Simulation summary

DFT (r2SCAN) gives monoclinic (P21/c) ZrO2 with Ti on 6.25% of the cation sites (clamped to the polar phase's (001) plane at +1% biaxial strain, in its own lowest orientation, one quasi-random Zr30Ti2O64 cell) (remark: not checked against measurements) a mean static permittivity (at fixed strain) of 22.6, a static permittivity normal to the film (at fixed strain, with its long axis along the film's normal and its twofold axis in the film's plane) of 18.3, a mean optical permittivity of 4.99, a lowest principal static permittivity (at fixed strain) of 17.7, a middle principal static permittivity (at fixed strain) of 24.9 and a highest principal static permittivity (at fixed strain) of 25.1.

DFT (LDA) gives monoclinic (P21/c) Hf0.5Zr0.5O2 with Mg on 3.12% of the cation sites and compensating vacancies on 1.56% of the O sites (clamped to the polar phase's (001) plane at 0% biaxial strain, in its own lowest orientation, one quasi-random Zr16Hf15MgO63 cell) (remark: not checked against measurements) a mean static permittivity (at fixed strain) of 18.1, a static permittivity normal to the film (at fixed strain, with its long axis along the film's normal and its twofold axis in the film's plane) of 15.2, a mean optical permittivity of 5.09, a lowest principal static permittivity (at fixed strain) of 14.9, a middle principal static permittivity (at fixed strain) of 19.2 and a highest principal static permittivity (at fixed strain) of 20.2.

DFT (r2SCAN) predicts that polar orthorhombic (Pca21) ZrO2 with Y on 6.25% of the cation sites, Si on 3.12% of the cation sites and compensating vacancies on 1.56% of the O sites (stress-free, one quasi-random Zr29Y2SiO63 cell) has a mean static permittivity (at fixed strain) of 27.1, a static permittivity along the long axis a (at fixed strain) of 21.7, a static permittivity along b (at fixed strain) of 28.0 and a static permittivity along the polar axis c (at fixed strain) of 31.5.

hybrid DFT (HSE06) gives t-ZrO<sub>2</sub>:Pb (P42/nmc) with 9.38% Pb on the cation sublattice and 4.69% charge-compensating V_O on the O sublattice (unstressed, disorder represented by a single Zr<sub>29</sub>Pb<sub>3</sub>O<sub>61</sub> quasirandom cell) (remark: the same calculation in r2SCAN+rVV10 missed its lab check; the tetragonal cell is distorted, and is tetragonal only on average) a mean static permittivity (at fixed strain) of 31.6, a lowest principal static permittivity (at fixed strain) of 26.1, a middle principal static permittivity (at fixed strain) of 31.7 and a highest principal static permittivity (at fixed strain) of 36.9.

DFT (PBEsol) predicts that monoclinic P21/c HfO<sub>2</sub> doped with 6.25% Ce on the cation sites (lattice-matched to the polar phase's (001) plane under +2% biaxial strain, own minimum-energy orientation, cation disorder from a single Hf<sub>30</sub>Ce<sub>2</sub>O<sub>64</sub> SQS) (remark: not checked against measurements) has a mean static permittivity (at fixed strain) of 19.1, a static permittivity normal to the film (at fixed strain, with its long axis in the film's plane and its twofold axis in the film's plane) of 21.8, a mean optical permittivity of 5.09, a lowest principal static permittivity (at fixed strain) of 16.2, a middle principal static permittivity (at fixed strain) of 19.3 and a highest principal static permittivity (at fixed strain) of 21.9.

hybrid DFT (HSE06) predicts that tetragonal (P42/nmc) ZrO2 with Dy on 12.5% of the cation sites and compensating vacancies on 3.12% of the O sites (stress-free, one quasi-random Zr28Dy4O62 cell) (remark: the same calculation in r2SCAN+rVV10 missed its lab check; the tetragonal cell is distorted, and is tetragonal only on average) has a mean static permittivity (at fixed strain) of 34.1, a lowest principal static permittivity (at fixed strain) of 30.3, a middle principal static permittivity (at fixed strain) of 33.7 and a highest principal static permittivity (at fixed strain) of 38.2.

DFT (PBEsol) gives Pb-doped monoclinic Hf<sub>0.5</sub>Zr<sub>0.5</sub>O<sub>2</sub> (P21/c) with Pb on 3.12% of cation sites and charge-compensating vacancies on 1.56% of O sites (unstressed, disorder represented by a single Zr<sub>16</sub>Hf<sub>15</sub>PbO<sub>63</sub> quasirandom cell) a mean static permittivity (at fixed strain) of 20.1, a lowest principal static permittivity (at fixed strain) of 16.6, a middle principal static permittivity (at fixed strain) of 21.2 and a highest principal static permittivity (at fixed strain) of 22.5.

DFT (PBEsol) gives rutile TiO<sub>2</sub> with 2 Ti replaced by Al and 2 by Ta in a supercell of 8 formula units (lowest arrangement found, stress-free, space group Imma, the ideal rutile cell's axes a ≤ b, single domain at 0 K and fixed strain) (remark: the same calculation in r2SCAN+rVV10 missed its lab check; undoped rutile TiO2 comes out much too soft) a mean static permittivity of 71.2, a static permittivity along a of 48.1, a static permittivity along b of 48.1 and a static permittivity along c of 118.